Computed values

compound; symmetry; theory; remark; net magnetic moment μ [μB/atom]
BeHf2B; Amm2, #38; DFT-r2SCAN; the magnetic order is undecided; 0.1
WSc3N; Pm-3m, #221; DFT-r2SCAN; -; 0.2
thallium(I) oxide; R-3m, #166; r2SCAN+rVV10; -; 0.0
Pt2NiSe3; P42/mbc, #135; DFT-r2SCAN; -; 0.0
barium thorate; R3c, #161; DFT-HSE06; -; 0.0
CaSmFeO4; Aem2; r2SCAN+U; 4f moments left out; 0.0
PbGe3O8; P-3m1; DFT-r2SCAN; -; 0.0
Al6PbP6Se2S24; P1, #1; r2SCAN+rVV10; -; 0.0
InYCaTe3; P3m1, #156; DFT-r2SCAN; -; 0.0
Al3GaAs4; P-43m, #215; DFT-r2SCAN; -; 0.0
AuCuO3; Cc, #9; DFT-r2SCAN; -; 0.0
AuRa; Pnma, #62; DFT-r2SCAN; -; 0.0
In3CuSe5; P1, #1; r2SCAN+rVV10; -; 0.0
TiMn2O6; P42/mnm, #136; DFT-r2SCAN; -; 0.0
Cu5K6O6; Cmmm, #65; r2SCAN+U; the magnetic order is undecided; 0.1
CuLa3O6; P2/m, #10; r2SCAN+U; -; 0.0
GeI2Br2; F-43m; r2SCAN+rVV10; -; 0.0
Ca2GeN2; P42/mbc, #135; DFT-r2SCAN; -; 0.0
Y2Sr3O6; P-3m1, #164; r2SCAN+rVV10; -; 0.0
PtIr4; R-3m, #166; DFT-r2SCAN; -; 0.0
Ni2Y3B2N3; I4/mmm, #139; DFT-r2SCAN; -; 0.0
niobium disulfide; P63mc, #186; rev-vdW-DF2; -; 0.0
K4MgP14; P2/c; LAK; -; 0.0
Bi3Ni3Hf3Sb; R3c, #161; r2SCAN+rVV10; -; 0.0